Simulation summary

## ordered NbAs0.5P0.5 [Imm2], -1% biaxial strain in the (100) plane
PBE+SOC results
remark: doubtful: the k-mesh, or the interpolation on it, may be too coarse
mean Fermi velocity: 3.038 10⁵ m/s